Computed values

orthorhombic IrNi₃ (space group #62) by DFT (r2SCAN) => mean Bader charge on nickel atoms 0.15 e, mean Bader charge on iridium atoms -0.45 e
cubic GaRhCrTi (space group #216) by DFT (r2SCAN) => mean Bader charge on titanium atoms 1.29 e, mean Bader charge on chromium atoms 0.34 e, mean Bader charge on rhodium atoms -1.44 e, mean Bader charge on gallium atoms -0.19 e
CsLiSnTe2 (space group C2/m) by r²SCAN+rVV10 => mean Bader charge on cesium atoms 0.77 e, mean Bader charge on lithium atoms 0.87 e, mean Bader charge on tin atoms 0.55 e, mean Bader charge on tellurium atoms -1.10 e
C14H13Ag2NO5P2 (space group P-1) by r²SCAN+rVV10 => mean Bader charge on silver atoms 0.70 e, mean Bader charge on carbon atoms -0.06 e, mean Bader charge on phosphorus atoms 3.65 e, mean Bader charge on oxygen atoms -1.52 e, mean Bader charge on nitrogen atoms -1.37 e, mean Bader charge on hydrogen atoms 0.08 e
Ca2Rh3Ga (space group R-3m) by DFT (r2SCAN) => mean Bader charge on calcium atoms 1.32 e, mean Bader charge on rhodium atoms -0.91 e, mean Bader charge on gallium atoms 0.10 e
MgTiNiCu (space group F-43m) by DFT (r2SCAN) => mean Bader charge on magnesium atoms 1.57 e, mean Bader charge on titanium atoms 1.29 e, mean Bader charge on nickel atoms -1.56 e, mean Bader charge on copper atoms -1.30 e
rhombohedral AgTlB₂Cl₈ (space group #148) by r²SCAN+rVV10 => mean Bader charge on thallium atoms 0.80 e, mean Bader charge on silver atoms 0.66 e, mean Bader charge on boron atoms 2.04 e, mean Bader charge on chlorine atoms -0.69 e
Zr2GeSb (space group R-3m) by DFT (r2SCAN) => mean Bader charge on zirconium atoms 1.55 e, mean Bader charge on germanium atoms -1.74 e, mean Bader charge on antimony atoms -1.36 e
LaPd12Bi3 (space group P4/mmm) by DFT (r2SCAN) => mean Bader charge on lanthanum atoms 1.47 e, mean Bader charge on palladium atoms -0.29 e, mean Bader charge on bismuth atoms 0.65 e
orthorhombic CuCeFrTe₃ (space group #63) by r²SCAN+rVV10 => mean Bader charge on francium atoms 0.78 e, mean Bader charge on cerium atoms 1.67 e, mean Bader charge on copper atoms 0.18 e, mean Bader charge on tellurium atoms -0.88 e
Na4CrO4 (space group P-1) by r²SCAN+U => mean Bader charge on sodium atoms 0.86 e, mean Bader charge on chromium atoms 1.91 e, mean Bader charge on oxygen atoms -1.34 e
monoclinic CuCeSrSe₄ (space group #11) by r²SCAN+rVV10 => mean Bader charge on strontium atoms 1.52 e, mean Bader charge on cerium atoms 1.82 e, mean Bader charge on copper atoms 0.35 e, mean Bader charge on selenium atoms -0.92 e